Formula	Symmetry	Case	Method	Remark	Result
Ag	-	(0001) film, about 12 Å thick, with Au for the outermost Ag	DFT-PBE	-	work function 4.98 eV
MoFe2B4 (0 0 1)	Immm, #71	18.8 Å film	DFT-PBEsol	-	surface energy γ 2.74 J/m2
TiSiC2	P63mc, #186	arsenic atom occupying a carbon lattice site (next to 1 Si and 3 Ti), 1 in 16	PBE0	doubtful	calculated largest gap near EF 1.321 eV
TiTaSi4	C2	-	PW91	-	D(E) averaged from about 0.4 eV below to about 0.4 eV above EF 0.399 states/eV per atom
Al	-	(10-10)-oriented film, about 7 Å thick, with Ag for the outermost Al	RPBE	-	work function 3.97 eV
ZnCd5S6	P31m, #157	-	DFT-PBE	doubtful	static relative permittivity 10.0
SrAl2Si2 (10-11)	P-3m1, #164	13.1 Å film	PET-OMAD-S (machine-learned potential)	-	surface energy γ 1.02 J/m2
Hf5Sb4	P63/mcm, #193	zirconium atom occupying a hafnium lattice site (14-fold site), 1 in 20	DFT-PBE	-	substitution energy E_sub -0.40 eV
beta-NaS (11-20)	-	6.7 Å film	DFT-r2SCAN	-	surface energy γ 0.48 J/m2
Sb2SeTe2	-	2D sheet	DFT-HSE06	-	calculated largest gap near EF 1.293 eV; calculated energy gap between occupied and unoccupied states 1.293 eV
Ba2S3 (1 1 0)	I41md, #109	6.2 Å film	DFT-r2SCAN	-	E_vac − E_VBM 4.14 eV
VTaC2	R-3m	Mo substituting for V, 14.3% Mo	DFT-PBE	-	lattice parameter a 3.088 angstrom; unit-cell parameter c 14.94 angstrom; average nearest-neighbor distance at the 6-coordinate dopant site 2.177 angstrom; atomic volume change ΔΩ/Ω0 0.991 %
ZnSiSb2 (11-20)	P3m1, #156	8.6 Å film	DFT-PBE	-	mean nearest-neighbor separation 2.577 angstrom; slab thickness between the outermost nuclei 7.486 angstrom; shortest interatomic contact 2.490 angstrom
AgCuCl2 (11-20)	P3m1, #156	5.9 Å film	HSEsol	-	calculated energy band gap 3.09 eV
HfO2	P42/nmc	(100) surface, 5.3 Å film	rSCAN	doubtful: it includes the strain energy of another functional's geometry	surface energy γ 2.02 J/m2
θ-CuGa2	P4/mmm	(001) surface, 11.5 Å film	rSCAN	doubtful: it includes the strain energy of another functional's geometry	surface energy γ 1.06 J/m2